RPBE on rescaled r²SCAN geometries run on molybdenum phosphide (MoP) (space group P-6m2), freestanding (0001) thin film (t = 1.11 nm), ordered array of 5.5 oxygen adatoms per nm² on the upper face of 7 atomic layers ending in molybdenum on both sides (remark: not checked against measurements) finished: energy of adsorption per oxygen atom from 1/2 O2, negative when bound, neglecting zero-point vibrations = -3.84 eV